Relaxed structures from a DFT study of these cases:
- dicobalt hexacarbonyl tert-butylacetylene adsorbed on a full inhibitor layer of aniline (bound by aniline → C6H6N* + ½ H2; 5.4 per nm²) on bare Cu(111)
- the reaction CCTBA → Co2(CO)5(C6H10)* + CO* (CCTBA = dicobalt hexacarbonyl tert-butylacetylene) at a full inhibitor layer of aniline (bound by aniline → C6H6N* + ½ H2; 5.4 per nm²) on bare Cu(111)
- dicobalt hexacarbonyl tert-butylacetylene adsorbed on a full inhibitor layer of aniline (bound by aniline → C6H6N* + ½ H2; 5.4 per nm²), less one molecule per cell, on bare Cu(111)
- the reaction CCTBA → Co2(CO)5(C6H10)* + CO* (CCTBA = dicobalt hexacarbonyl tert-butylacetylene) at a full inhibitor layer of aniline (bound by aniline → C6H6N* + ½ H2; 5.4 per nm²), less one molecule per cell, on bare Cu(111)

They can include metastable forms and reference structures, such as a clean host or a free molecule. Learned potentials proposed many of the starting structures, and made any amorphous part.

A slab (C60Co2Cu108H58N8O6), relaxed in r2SCAN+rVV10 with the first 54 atoms held:
242
Lattice="13.0813 0 0 -6.5407 11.3288 0 0 0 32.5" pbc="T T F"
Cu 2.907 0 6
Cu 7.267 0 6
Cu 11.628 0 6
Cu 0.727 1.259 6
Cu 5.087 1.259 6
Cu 9.448 1.259 6
Cu -1.454 2.518 6
Cu 2.907 2.518 6
Cu 7.267 2.518 6
Cu 0.727 3.776 6
Cu 5.087 3.776 6
Cu 9.448 3.776 6
Cu -1.454 5.035 6
Cu 2.907 5.035 6
Cu 7.267 5.035 6
Cu -3.634 6.294 6
Cu 0.727 6.294 6
Cu 5.087 6.294 6
Cu -1.454 7.553 6
Cu 2.907 7.553 6
Cu 7.267 7.553 6
Cu -3.634 8.811 6
Cu 0.727 8.811 6
Cu 5.087 8.811 6
Cu -5.814 10.07 6
Cu -1.453 10.07 6
Cu 2.907 10.07 6
Cu 1.454 0 8.056
Cu 5.814 0 8.056
Cu 10.174 0 8.056
Cu -0.727 1.259 8.056
Cu 3.634 1.259 8.056
Cu 7.994 1.259 8.056
Cu 1.454 2.518 8.056
Cu 5.814 2.518 8.056
Cu 10.174 2.518 8.056
Cu -0.727 3.776 8.056
Cu 3.634 3.776 8.056
Cu 7.994 3.776 8.056
Cu -2.907 5.035 8.056
Cu 1.454 5.035 8.056
Cu 5.814 5.035 8.056
Cu -0.727 6.294 8.056
Cu 3.634 6.294 8.056
Cu 7.994 6.294 8.056
Cu -2.907 7.553 8.056
Cu 1.454 7.553 8.056
Cu 5.814 7.553 8.056
Cu -5.087 8.811 8.056
Cu -0.727 8.811 8.056
Cu 3.634 8.811 8.056
Cu -2.907 10.07 8.056
Cu 1.454 10.07 8.056
Cu 5.814 10.07 8.056
Cu 8.701 0.007 10.033
Cu 6.522 1.239 10.057
Cu 2.19 1.271 10.133
Cu 10.911 1.26 10.074
Cu 0 2.479 10.115
Cu 4.345 2.499 10.089
Cu 8.726 2.544 10.087
Cu -2.174 3.776 10.097
Cu 2.172 3.783 10.101
Cu 6.487 3.759 10.094
Cu -0.031 5.033 10.11
Cu 4.32 5.009 10.131
Cu 8.749 5.009 10.126
Cu 2.176 6.319 10.117
Cu 6.555 6.279 10.084
Cu 0.002 7.529 10.133
Cu 4.356 7.541 10.082
Cu -2.184 8.785 10.098
Cu 2.147 8.797 10.094
Cu -4.344 10.048 10.11
Cu 4.385 10.034 10.059
Cu -6.514 11.315 10.086
Cu -2.206 6.245 10.162
Cu -4.345 7.541 10.163
Cu 6.544 8.744 10.157
Cu -0.038 10.032 10.156
Cu -2.212 11.279 10.157
Cu 9.437 1.247 12.049
Cu 7.258 4.94 12.047
Cu 2.892 10.168 11.965
Cu 5.09 11.324 12.041
Cu 7.259 0.024 12.085
Cu 5.117 1.21 12.065
Cu -1.421 2.522 12.113
Cu 7.271 2.475 12.062
Cu 0.723 3.735 12.058
Cu 5.111 6.254 12.054
Cu -1.454 7.486 12.057
Cu 3.025 7.68 12.149
Cu 7.276 10.012 12.066
Cu 2.851 0.064 12.196
Cu 0.705 1.23 12.238
Cu 2.964 2.603 12.159
Cu 9.469 3.711 12.234
Cu 5.105 3.751 12.24
Cu 2.833 5.167 12.165
Cu 9.405 6.242 12.236
Cu 0.651 6.252 12.158
Cu -3.58 8.813 12.186
Cu 5.165 8.822 12.215
Cu 0.758 8.852 12.239
Cu 7.263 7.45 12.287
Cu -1.44 10.022 12.329
N 10.911 3.481 13.631
N 1.792 0.719 13.847
N 3.906 3.36 13.804
H -1.872 4.445 13.77
N 1.778 5.926 13.76
N 3.955 8.645 13.754
H 8.284 0.023 13.941
H 7.187 4.232 13.9
N 8.315 6.742 13.882
N -2.64 9.391 13.876
H 3.461 9.52 13.943
H 2.16 6.847 13.98
H -1.589 6.873 14.002
H 5.078 0.924 14.062
H 3.458 4.23 14.09
N 0.778 8.843 14.132
H 7.112 9.61 14.064
H 11.746 0.985 14.155
H 2.244 1.578 14.156
H -3.092 10.241 14.207
H 0.623 3.511 14.255
H 5.092 6.26 14.332
H -4.357 7.595 14.259
H 0.372 7.99 14.504
C 10.882 2.822 14.885
C 7.479 4.638 14.878
C 1.441 0.026 15.019
C 4.843 1.437 15.002
C 11.356 1.512 15.028
C 4.247 2.698 14.993
C 1.453 5.364 15.006
C 8.038 5.915 14.986
C -1.787 7.349 14.975
C 4.246 8.126 15.022
C -2.334 8.639 15.022
C -5.706 10.096 15.01
C 1.504 11.016 14.957
C 0.865 4.106 15.141
C 4.825 6.869 15.201
C 0.987 9.722 15.154
H 8.715 1.519 15.818
H 6.826 2.854 15.854
H 10.063 4.493 15.948
C 8.312 0.535 16.016
C 10.459 3.491 16.037
C 7.258 3.837 15.987
H 3.497 9.867 16.038
H -1.067 5.652 16.059
C -1.503 6.638 16.13
H 2.197 7.067 16.088
H 6.647 8.441 16.144
C 5.166 0.803 16.187
C 3.974 3.298 16.231
C 1.733 6.093 16.172
C 3.932 8.884 16.161
C 7.096 9.422 16.189
H -0.915 11.157 16.155
C 1.742 0.588 16.269
C 11.436 0.91 16.274
H 2.229 1.553 16.308
H 3.498 4.269 16.258
C 8.343 6.361 16.28
C -2.612 9.164 16.293
C 0.572 3.599 16.399
H 8.767 7.347 16.407
H -3.06 10.146 16.367
H 5.3 11.239 16.355
H 0.115 2.626 16.482
C 5.067 6.389 16.477
C 0.738 9.337 16.494
H 5.513 5.414 16.598
H 0.33 8.355 16.684
C 8.079 0.128 17.326
C 10.552 2.892 17.286
C 7.575 4.294 17.261
C 4.908 1.414 17.409
C 11.047 1.6 17.415
C 4.31 2.668 17.421
C 1.438 5.584 17.425
C 8.115 5.567 17.395
C -1.771 7.185 17.382
C 4.174 8.395 17.434
C -5.694 9.999 17.421
C -5.105 11.258 17.45
C 0.857 4.329 17.548
C -2.334 8.453 17.451
C 1.015 10.184 17.549
C 4.745 7.14 17.603
H 7.393 3.668 18.127
H 8.291 0.797 18.15
H 10.232 3.447 18.16
H 5.167 0.911 18.332
H 1.679 6.171 18.303
H -1.545 6.62 18.279
H 3.915 9.005 18.292
H 7.159 9.467 18.337
H 1.688 0.398 18.393
H 11.133 1.134 18.389
H 4.097 3.172 18.356
H 8.369 5.955 18.375
H -2.567 8.905 18.41
H 0.626 3.917 18.524
H 4.931 6.74 18.591
H 0.813 9.847 18.561
O 3.47 4.925 19.747
O 3.35 0.498 20.279
O -0.66 2.054 20.699
O 6.935 3.038 20.735
C 3.585 1.494 20.817
C 3.499 4.43 20.808
C 5.859 2.991 21.139
C 0.315 2.367 21.196
Co 4.209 2.885 21.683
Cu 1.842 2.894 21.933
O 0.289 5.825 22.286
C 1.344 5.368 22.385
Co 3.014 4.874 22.599
C 3.853 6.397 22.758
O 4.382 7.413 22.839
H 1.697 0.651 23.34
C 4.344 3.731 23.437
C 3.211 3.009 23.505
H 3.376 0.282 23.737
C 2.447 0.694 24.135
H 5.189 3.943 24.072
H 0.562 2.678 24.339
C 2.652 2.129 24.63
H 2.106 0.059 24.956
C 1.32 2.701 25.126
H 1.437 3.739 25.444
H 4.621 1.723 25.459
C 3.659 2.12 25.786
H 0.953 2.115 25.972
H 3.814 3.127 26.176
H 3.288 1.491 26.598

A slab (C60Co2Cu108H58N8O6), relaxed in r2SCAN+rVV10 with the first 54 atoms held:
242
Lattice="13.0813 0 0 -6.5407 11.3288 0 0 0 32.5" pbc="T T F"
Cu 2.907 0 6
Cu 7.267 0 6
Cu 11.628 0 6
Cu 0.727 1.259 6
Cu 5.087 1.259 6
Cu 9.448 1.259 6
Cu -1.454 2.518 6
Cu 2.907 2.518 6
Cu 7.267 2.518 6
Cu 0.727 3.776 6
Cu 5.087 3.776 6
Cu 9.448 3.776 6
Cu -1.454 5.035 6
Cu 2.907 5.035 6
Cu 7.267 5.035 6
Cu -3.634 6.294 6
Cu 0.727 6.294 6
Cu 5.087 6.294 6
Cu -1.454 7.553 6
Cu 2.907 7.553 6
Cu 7.267 7.553 6
Cu -3.634 8.811 6
Cu 0.727 8.811 6
Cu 5.087 8.811 6
Cu -5.814 10.07 6
Cu -1.453 10.07 6
Cu 2.907 10.07 6
Cu 1.454 0 8.056
Cu 5.814 0 8.056
Cu 10.174 0 8.056
Cu -0.727 1.259 8.056
Cu 3.634 1.259 8.056
Cu 7.994 1.259 8.056
Cu 1.454 2.518 8.056
Cu 5.814 2.518 8.056
Cu 10.174 2.518 8.056
Cu -0.727 3.776 8.056
Cu 3.634 3.776 8.056
Cu 7.994 3.776 8.056
Cu -2.907 5.035 8.056
Cu 1.454 5.035 8.056
Cu 5.814 5.035 8.056
Cu -0.727 6.294 8.056
Cu 3.634 6.294 8.056
Cu 7.994 6.294 8.056
Cu -2.907 7.553 8.056
Cu 1.454 7.553 8.056
Cu 5.814 7.553 8.056
Cu -5.087 8.811 8.056
Cu -0.727 8.811 8.056
Cu 3.634 8.811 8.056
Cu -2.907 10.07 8.056
Cu 1.454 10.07 8.056
Cu 5.814 10.07 8.056
Cu 8.683 0.006 10.059
Cu 6.532 1.218 10.088
Cu 2.179 1.282 10.132
Cu 10.904 1.26 10.083
Cu -0.007 2.483 10.125
Cu 4.346 2.504 10.085
Cu 8.73 2.538 10.094
Cu -2.172 3.774 10.112
Cu 2.169 3.787 10.111
Cu 6.491 3.752 10.092
Cu -0.031 5.043 10.125
Cu 4.321 5.006 10.135
Cu 8.751 4.999 10.129
Cu -2.21 6.241 10.149
Cu 2.178 6.315 10.117
Cu 6.557 6.271 10.087
Cu 0.01 7.533 10.13
Cu 4.366 7.537 10.076
Cu 8.728 7.532 10.147
Cu -2.191 8.779 10.071
Cu 2.166 8.798 10.073
Cu -0.04 10.044 10.125
Cu 4.386 10.038 10.058
Cu -4.35 10.052 10.108
Cu -6.516 11.321 10.091
Cu -2.224 11.305 10.123
Cu 6.543 8.743 10.164
Cu -1.451 7.491 12.037
Cu 2.912 10.158 11.969
Cu 5.091 11.327 12.049
Cu 5.093 1.224 12.062
Cu 9.422 1.228 12.07
Cu -1.43 2.509 12.138
Cu 7.271 2.454 12.062
Cu 0.716 3.751 12.066
Cu 7.267 4.925 12.052
Cu 5.12 6.247 12.055
Cu 3.03 7.662 12.123
Cu -1.557 10.038 12.148
Cu 7.265 10.018 12.07
Cu 2.832 0.085 12.191
Cu 2.967 2.616 12.165
Cu 5.122 3.746 12.236
Cu 2.832 5.173 12.179
Cu 9.408 6.233 12.222
Cu 0.676 6.291 12.194
Cu -3.622 8.787 12.155
Cu 0.783 8.795 12.172
Cu 5.154 8.823 12.223
Cu 0.677 11.311 12.22
Cu 0.7 1.243 12.259
Cu 9.466 3.689 12.258
Cu 7.259 7.442 12.294
N 10.917 3.459 13.667
N 3.87 8.628 13.743
N 0.537 10.062 13.745
N 3.961 3.336 13.81
H -1.89 4.435 13.771
N 1.823 6.017 13.79
N -2.642 9.378 13.805
N 1.822 0.765 13.858
H 7.247 4.258 13.936
N 8.359 6.765 13.877
H -1.551 6.864 13.923
H 3.384 9.506 13.944
H 2.23 6.927 14.008
H -0.371 9.643 13.954
H 3.509 4.21 14.076
H 7.107 9.684 14.062
H -3.083 10.229 14.15
H 5.161 0.905 14.205
H 2.281 1.622 14.161
H 0.699 3.599 14.238
H -4.317 7.627 14.236
H 11.681 0.94 14.265
H 5.075 6.264 14.332
H 8.307 0.996 14.505
C 10.948 2.852 14.947
C 7.567 4.664 14.904
C -1.691 7.372 14.89
C -2.26 8.649 14.947
C 1.508 0.056 15.029
C 4.324 2.728 15.025
C 1.54 5.429 15.03
C 8.119 5.945 14.994
C 4.268 8.155 15.006
C -5.657 10.135 15.011
C 1.072 10.356 15.021
C 4.925 1.47 15.112
C 11.397 1.538 15.133
C 0.971 4.16 15.138
C 4.863 6.907 15.192
C 8.192 0.264 15.303
H 6.959 2.877 15.905
H 0.424 8.49 15.855
C 7.382 3.866 16.022
H 10.225 4.592 15.965
H -0.883 5.711 15.969
C -1.322 6.695 16.043
H 3.597 9.94 15.992
C 10.618 3.592 16.086
H 6.727 8.454 16.12
C 4.031 8.957 16.13
C 0.868 9.452 16.071
C 4.054 3.408 16.221
H 3.588 4.382 16.177
C 1.848 6.121 16.212
H 2.284 7.11 16.152
C -2.465 9.205 16.218
C 7.188 9.429 16.178
C 1.862 0.581 16.282
C 5.242 0.923 16.349
H 2.361 1.539 16.332
C 8.456 6.401 16.279
H -2.925 10.181 16.292
C 11.572 1.015 16.406
H 0.293 2.619 16.442
C 0.734 3.601 16.381
H -4.196 7.388 16.39
H -0.832 11.28 16.397
H 11.955 0.009 16.518
C 5.177 6.47 16.47
C 8.497 0.608 16.612
H 5.635 5.502 16.599
H 8.883 1.595 16.814
C 7.716 4.338 17.287
C -1.514 7.271 17.294
C 10.809 3.075 17.359
C 8.247 5.616 17.403
C -2.092 8.531 17.37
C 4.337 8.511 17.404
C 1.188 9.795 17.374
C -5.549 9.968 17.414
C 4.969 1.608 17.527
C 11.303 1.787 17.532
C 4.374 2.861 17.451
C 1.057 4.286 17.547
C 1.615 5.555 17.454
C -4.949 11.22 17.456
C 4.908 7.257 17.584
C 1.727 11.047 17.654
H 7.55 3.719 18.16
H 10.566 3.692 18.217
H -1.21 6.741 18.188
H 1.005 9.08 18.17
H 4.146 3.424 18.349
H 1.884 6.108 18.348
H -2.258 9.002 18.333
H 4.139 9.152 18.254
H 7.33 9.412 18.322
H 1.874 0.339 18.401
H 8.509 6.015 18.377
H 5.218 1.165 18.484
H 11.468 1.382 18.523
H 0.883 3.82 18.51
H 5.162 6.9 18.573
H 8.499 0.004 18.674
O 5.792 5.041 20.113
O 2.386 2.048 20.156
O 0.156 7.281 20.327
O -1.344 3.644 20.637
C 4.914 4.662 20.748
O 4.414 8.451 20.748
C 2.678 2.949 20.828
C 1.091 6.883 20.884
C -0.315 3.969 20.996
C 3.659 7.67 21.13
Cu 1.309 4.473 21.551
Co 2.553 6.485 21.739
Co 3.651 4.071 21.81
C 4.546 2.89 22.751
C 3.671 5.703 23.026
C 2.476 5.093 23.196
O 5.181 2.103 23.291
H 4.493 6.004 23.658
H 0.834 2.884 23.808
H -0.222 4.314 23.755
C 0.564 3.81 24.323
C 1.781 4.717 24.508
H 0.636 6.567 24.494
H 3.092 3.053 25.006
C 1.326 6.035 25.151
H 0.146 3.542 25.296
H 2.179 6.687 25.346
C 2.783 4.012 25.426
H 3.674 4.622 25.582
H 0.819 5.832 26.098
H 2.324 3.82 26.399

A slab (C60Co2Cu108H58N8O6, net moment 0.7 μB), relaxed in r2SCAN+rVV10 with the first 54 atoms held:
242
Lattice="13.0813 0 0 -6.5407 11.3288 0 0 0 32.5" pbc="T T F"
Cu 2.907 0 6
Cu 7.267 0 6
Cu 11.628 0 6
Cu 0.727 1.259 6
Cu 5.087 1.259 6
Cu 9.448 1.259 6
Cu -1.454 2.518 6
Cu 2.907 2.518 6
Cu 7.267 2.518 6
Cu 0.727 3.776 6
Cu 5.087 3.776 6
Cu 9.448 3.776 6
Cu -1.454 5.035 6
Cu 2.907 5.035 6
Cu 7.267 5.035 6
Cu -3.634 6.294 6
Cu 0.727 6.294 6
Cu 5.087 6.294 6
Cu -1.454 7.553 6
Cu 2.907 7.553 6
Cu 7.267 7.553 6
Cu -3.634 8.811 6
Cu 0.727 8.811 6
Cu 5.087 8.811 6
Cu -5.814 10.07 6
Cu -1.453 10.07 6
Cu 2.907 10.07 6
Cu 1.454 0 8.056
Cu 5.814 0 8.056
Cu 10.174 0 8.056
Cu -0.727 1.259 8.056
Cu 3.634 1.259 8.056
Cu 7.994 1.259 8.056
Cu 1.454 2.518 8.056
Cu 5.814 2.518 8.056
Cu 10.174 2.518 8.056
Cu -0.727 3.776 8.056
Cu 3.634 3.776 8.056
Cu 7.994 3.776 8.056
Cu -2.907 5.035 8.056
Cu 1.454 5.035 8.056
Cu 5.814 5.035 8.056
Cu -0.727 6.294 8.056
Cu 3.634 6.294 8.056
Cu 7.994 6.294 8.056
Cu -2.907 7.553 8.056
Cu 1.454 7.553 8.056
Cu 5.814 7.553 8.056
Cu -5.087 8.811 8.056
Cu -0.727 8.811 8.056
Cu 3.634 8.811 8.056
Cu -2.907 10.07 8.056
Cu 1.454 10.07 8.056
Cu 5.814 10.07 8.056
Cu 8.701 0.007 10.033
Cu 6.522 1.239 10.057
Cu 2.19 1.271 10.133
Cu 10.911 1.26 10.074
Cu 0 2.479 10.115
Cu 4.345 2.499 10.089
Cu 8.726 2.545 10.087
Cu -2.173 3.776 10.097
Cu 2.172 3.783 10.101
Cu 6.486 3.759 10.094
Cu -0.031 5.033 10.11
Cu 4.319 5.009 10.131
Cu 8.749 5.009 10.126
Cu 2.176 6.319 10.117
Cu 6.555 6.279 10.083
Cu 0.002 7.529 10.133
Cu 4.356 7.541 10.081
Cu -2.184 8.785 10.097
Cu 2.147 8.798 10.094
Cu -4.344 10.048 10.11
Cu 4.385 10.034 10.059
Cu -6.514 11.315 10.086
Cu -2.206 6.245 10.162
Cu -4.345 7.541 10.163
Cu 6.544 8.744 10.156
Cu -0.038 10.032 10.156
Cu -2.212 11.279 10.157
Cu 9.437 1.247 12.049
Cu 7.258 4.94 12.046
Cu 2.892 10.168 11.965
Cu 5.091 11.324 12.04
Cu 7.259 0.024 12.085
Cu 5.117 1.21 12.064
Cu -1.421 2.523 12.114
Cu 7.271 2.476 12.062
Cu 0.723 3.735 12.057
Cu 5.111 6.253 12.053
Cu -1.454 7.487 12.057
Cu 3.025 7.678 12.148
Cu 7.276 10.012 12.065
Cu 2.851 0.064 12.196
Cu 0.705 1.23 12.238
Cu 2.964 2.603 12.159
Cu 9.469 3.711 12.234
Cu 5.105 3.751 12.24
Cu 2.833 5.167 12.166
Cu 9.405 6.243 12.236
Cu 0.652 6.252 12.159
Cu -3.579 8.813 12.186
Cu 5.165 8.821 12.214
Cu 0.759 8.852 12.239
Cu 7.263 7.45 12.287
Cu -1.44 10.022 12.328
N 10.912 3.483 13.631
N 1.793 0.72 13.848
N 3.905 3.36 13.805
H -1.873 4.447 13.769
N 1.778 5.927 13.763
N 3.955 8.642 13.754
H 8.281 0.026 13.942
H 7.185 4.236 13.902
N 8.316 6.745 13.883
N -2.639 9.391 13.877
H 3.46 9.516 13.941
H 2.161 6.848 13.982
H -1.587 6.875 14.005
H 5.077 0.924 14.066
H 3.458 4.231 14.089
N 0.778 8.845 14.132
H 7.113 9.611 14.064
H 11.746 0.987 14.157
H 2.244 1.579 14.156
H -3.092 10.242 14.207
H 0.621 3.513 14.259
H 5.091 6.258 14.338
H -4.356 7.598 14.259
H 0.373 7.992 14.504
C 10.883 2.825 14.885
C 7.478 4.642 14.88
C 1.441 0.028 15.02
C 4.842 1.438 15.005
C 11.356 1.515 15.03
C 4.247 2.699 14.995
C 1.454 5.365 15.009
C 8.038 5.918 14.987
C -1.787 7.351 14.977
C 4.246 8.126 15.023
C -2.333 8.64 15.023
C -5.706 10.098 15.011
C 1.502 11.018 14.958
C 0.865 4.107 15.145
C 4.825 6.868 15.205
C 0.986 9.723 15.154
H 8.714 1.521 15.819
H 6.826 2.858 15.856
H 10.064 4.497 15.947
C 8.311 0.537 16.017
C 10.459 3.494 16.037
C 7.258 3.84 15.989
H 3.497 9.869 16.035
H -1.066 5.654 16.062
C -1.502 6.641 16.133
H 2.199 7.068 16.091
H 6.648 8.442 16.145
C 5.165 0.807 16.192
C 3.974 3.301 16.232
C 1.735 6.094 16.175
C 3.932 8.886 16.16
C 7.096 9.424 16.19
H -0.916 11.16 16.161
C 1.741 0.59 16.269
C 11.436 0.913 16.275
H 2.228 1.556 16.309
H 3.498 4.273 16.257
C 8.344 6.364 16.282
C -2.612 9.167 16.295
C 0.573 3.602 16.403
H 8.769 7.349 16.408
H -3.061 10.148 16.367
H 5.299 11.242 16.357
H 0.114 2.628 16.486
C 5.068 6.392 16.482
C 0.738 9.339 16.494
H 5.513 5.418 16.605
H 0.33 8.356 16.685
C 8.079 0.129 17.326
C 10.552 2.895 17.286
C 7.576 4.297 17.263
C 4.907 1.42 17.413
C 11.047 1.604 17.416
C 4.31 2.673 17.423
C 1.44 5.586 17.428
C 8.117 5.569 17.396
C -1.771 7.188 17.385
C 4.175 8.4 17.434
C -5.695 10.001 17.422
C -5.106 11.26 17.45
C -2.334 8.456 17.453
C 1.016 10.186 17.55
C 0.859 4.331 17.552
C 4.746 7.146 17.606
H 7.395 3.67 18.128
H 8.293 0.798 18.151
H 10.231 3.451 18.16
H 5.168 0.917 18.336
H 1.682 6.173 18.306
H -1.545 6.624 18.281
H 3.917 9.014 18.29
H 7.158 9.469 18.338
H 1.686 0.401 18.394
H 11.131 1.137 18.39
H 4.096 3.179 18.357
H 8.372 5.958 18.376
H -2.568 8.908 18.411
H 0.626 3.919 18.527
H 4.933 6.748 18.595
H 0.815 9.848 18.561
O 3.471 4.929 19.785
O 3.349 0.502 20.293
O -0.644 2.07 20.702
O 6.943 3.018 20.745
C 3.591 1.493 20.835
C 3.505 4.429 20.841
C 0.327 2.386 21.204
C 5.87 2.978 21.156
Co 4.222 2.873 21.715
Cu 1.85 2.908 21.955
C 1.367 5.381 22.447
O 0.316 5.845 22.356
Co 3.035 4.874 22.651
C 3.888 6.391 22.804
O 4.421 7.403 22.892
H 1.699 0.646 23.348
C 3.22 3.001 23.533
C 4.362 3.71 23.472
H 3.374 0.274 23.758
C 2.442 0.687 24.149
H 5.207 3.911 24.111
H 0.559 2.673 24.338
C 2.645 2.12 24.65
H 2.095 0.05 24.966
C 1.309 2.694 25.133
H 4.603 1.702 25.502
H 1.424 3.73 25.455
C 3.639 2.106 25.817
H 0.932 2.106 25.974
H 3.797 3.113 26.207
H 3.255 1.482 26.626

A slab (C54Co2Cu108H52N7O6), relaxed in r2SCAN+rVV10 with the first 54 atoms held:
229
Lattice="13.0813 0 0 -6.5407 11.3288 0 0 0 32.5" pbc="T T F"
Cu 2.907 0 6
Cu 7.267 0 6
Cu 11.628 0 6
Cu 0.727 1.259 6
Cu 5.087 1.259 6
Cu 9.448 1.259 6
Cu -1.454 2.518 6
Cu 2.907 2.518 6
Cu 7.267 2.518 6
Cu 0.727 3.776 6
Cu 5.087 3.776 6
Cu 9.448 3.776 6
Cu -1.454 5.035 6
Cu 2.907 5.035 6
Cu 7.267 5.035 6
Cu -3.634 6.294 6
Cu 0.727 6.294 6
Cu 5.087 6.294 6
Cu -1.454 7.553 6
Cu 2.907 7.553 6
Cu 7.267 7.553 6
Cu -3.634 8.811 6
Cu 0.727 8.811 6
Cu 5.087 8.811 6
Cu -5.814 10.07 6
Cu -1.453 10.07 6
Cu 2.907 10.07 6
Cu 1.454 0 8.056
Cu 5.814 0 8.056
Cu 10.174 0 8.056
Cu -0.727 1.259 8.056
Cu 3.634 1.259 8.056
Cu 7.994 1.259 8.056
Cu 1.454 2.518 8.056
Cu 5.814 2.518 8.056
Cu 10.174 2.518 8.056
Cu -0.727 3.776 8.056
Cu 3.634 3.776 8.056
Cu 7.994 3.776 8.056
Cu -2.907 5.035 8.056
Cu 1.454 5.035 8.056
Cu 5.814 5.035 8.056
Cu -0.727 6.294 8.056
Cu 3.634 6.294 8.056
Cu 7.994 6.294 8.056
Cu -2.907 7.553 8.056
Cu 1.454 7.553 8.056
Cu 5.814 7.553 8.056
Cu -5.087 8.811 8.056
Cu -0.727 8.811 8.056
Cu 3.634 8.811 8.056
Cu -2.907 10.07 8.056
Cu 1.454 10.07 8.056
Cu 5.814 10.07 8.056
Cu 6.539 1.205 10.1
Cu 10.893 1.224 10.068
Cu 2.173 1.277 10.115
Cu -0.005 2.48 10.099
Cu 4.352 2.497 10.086
Cu 8.712 2.512 10.062
Cu 2.173 3.774 10.101
Cu 6.491 3.752 10.099
Cu 10.903 3.76 10.067
Cu 4.317 5.001 10.133
Cu 8.73 5.037 10.091
Cu 0.008 5.057 10.084
Cu -2.213 6.292 10.107
Cu 2.187 6.312 10.133
Cu 6.552 6.281 10.091
Cu 4.356 7.536 10.093
Cu -2.184 8.798 10.08
Cu 2.174 8.793 10.109
Cu -0.025 10.048 10.15
Cu 4.387 10.023 10.091
Cu -4.364 10.056 10.114
Cu -6.523 11.313 10.102
Cu -2.225 11.305 10.126
Cu 2.151 11.318 10.072
Cu -4.359 7.561 10.159
Cu 0.029 7.556 10.159
Cu 6.527 8.742 10.178
Cu 0.671 3.736 12.05
Cu 5.109 6.227 12.05
Cu 2.945 10.133 12.011
Cu 5.105 1.212 12.069
Cu 9.453 1.268 12.081
Cu 7.285 2.471 12.061
Cu 11.594 2.484 12.094
Cu 2.95 2.58 12.144
Cu 9.464 3.734 12.09
Cu 7.26 4.94 12.051
Cu -1.479 5.005 12.063
Cu -1.429 7.512 12.078
Cu 7.228 9.996 12.094
Cu 5.084 11.316 12.092
Cu 2.793 0.091 12.164
Cu 0.665 1.269 12.237
Cu 5.106 3.738 12.244
Cu 2.795 5.094 12.179
Cu -3.604 6.262 12.236
Cu 0.698 6.319 12.245
Cu 2.99 7.599 12.178
Cu -3.592 8.829 12.174
Cu -1.497 10.05 12.161
Cu 7.298 7.418 12.295
Cu 0.794 8.828 12.252
Cu 5.133 8.761 12.298
Cu 0.732 11.327 12.253
N 1.804 0.775 13.836
N 3.959 3.266 13.812
N -2.624 9.641 13.787
H -0.517 4.141 13.885
H 8.252 4.117 13.879
N 1.655 5.758 13.891
N 8.497 6.815 13.898
N 3.98 8.206 13.859
N 0.759 10.149 13.859
H -5.354 9.503 14.032
H -3.069 10.532 14.013
H 9.507 0.371 14.144
H 3.363 4.039 14.112
H 5.342 5.831 14.052
H 2.211 1.638 14.189
H 6.219 1.82 14.195
H 2.284 6.474 14.248
H 3.527 9.059 14.186
H -0.168 9.865 14.173
H -1.562 7.186 14.267
H -4.28 7.719 14.252
C 1.161 0.141 14.908
C -0.098 4.345 14.877
C 8.387 4.56 14.873
C -5.683 10.106 14.883
C 4.382 2.621 14.991
C 1.023 5.178 14.996
C 8.481 5.95 15.004
C 5.015 6.273 15
C 4.331 7.492 15.018
C -2.277 9.083 15.026
C 1.504 10.377 15.027
C 5.576 1.9 15.074
C 2.617 11.228 15.065
C -1.727 7.804 15.154
H 8.415 2.641 15.807
H -1.638 3.216 15.835
H 6.602 8.41 15.912
C 8.467 3.711 15.965
C -0.747 3.818 15.982
C 6.796 9.473 15.96
C 0.816 0.861 16.061
H 1.012 1.923 16.096
H 2.714 3.351 16.128
H 5.885 4.673 16.124
H -2.908 10.832 16.12
C 3.626 2.766 16.163
C 5.338 5.606 16.174
H 0.245 9.123 16.238
C -2.499 9.829 16.198
C 1.08 9.81 16.242
C 9.781 0.219 16.266
H 6.963 0.879 16.335
H 10.638 0.884 16.254
C 6.011 1.385 16.286
C 1.484 5.442 16.299
C 8.623 6.457 16.306
C 3.995 8.02 16.273
H 3.5 8.977 16.317
H 2.349 6.08 16.435
C -1.441 7.279 16.404
H -1.064 6.272 16.476
H 8.711 7.529 16.451
C 0.207 0.23 17.134
C 6.467 10.196 17.099
C 8.617 4.229 17.246
C -0.279 4.09 17.263
C 5.262 1.548 17.444
C 4.061 2.241 17.37
C 0.846 4.901 17.405
C 8.686 5.611 17.401
C 4.984 6.139 17.41
C 4.315 7.358 17.447
C -2.189 9.305 17.443
C 1.685 10.154 17.44
C 2.765 11.035 17.468
C -1.661 8.023 17.558
H 5.989 9.702 17.936
H -0.067 0.822 18.002
H 8.677 3.566 18.102
H -0.8 3.703 18.13
H 3.461 2.395 18.26
H 5.241 5.614 18.322
H -2.356 9.913 18.325
H 5.623 1.153 18.386
H 1.225 5.141 18.392
H 8.807 6.043 18.389
H 4.034 7.802 18.396
H 1.308 9.719 18.36
H 3.236 11.308 18.404
H -1.426 7.601 18.528
H 1.321 2.596 18.854
H -4.439 11.052 19.213
C 1.311 2.518 19.93
O 10.738 1.992 19.97
H 6.204 11.062 20.022
C -4.122 10.881 20.244
O 2.928 5.943 20.386
H -4.063 9.802 20.408
H -3.122 11.298 20.374
C 11.665 2.409 20.495
O -0.47 5.901 20.708
O 5.075 2.113 20.825
C 2.728 4.887 20.774
C 1.331 1.643 20.944
C -0.286 4.796 20.937
C 4.027 2.537 21.005
C 6.582 10.863 21.026
H 6.66 9.78 21.149
C 1.423 0.174 21.237
Co 0.006 3.069 21.266
Co 2.449 3.214 21.342
H 5.862 11.242 21.752
C -4.659 11.251 22.673
H 2.885 0.319 22.837
H -4.639 10.179 22.877
C -0.388 2.783 22.983
C 2.555 3.249 23.117
H 1.207 0.393 23.39
O -0.655 2.57 24.073
O 2.611 3.267 24.257
